{"compound": "zinc blende carborundum", "method": "LDA", "remark": "doubtful: it includes the strain energy of another functional's geometry", "energy relative to the P3m1 structure [meV/atom]": 0.93}